Calculated properties

When AgAu2La8 (C2/m) is calculated with DFT-r2SCAN, the DOS near EF (about ±0.4 eV) is 0.995 states/eV per atom.
When Ti2CrTe4 (C2/m) (up-up-down spin configuration) is calculated with DFT (LDA), the total magnetic moment per atom is 0.13 μ_B/atom.
We ran DFT (LDA) on Hf3Co4Al (R-3m) and found that its total magnetic moment per atom is 0.16 μ_B/atom.
When C6H2F4O2 (P2_1/c) is calculated with r2SCAN+D3(BJ) (remark: doubtful), the atomic volume is 10.4 A^3/atom.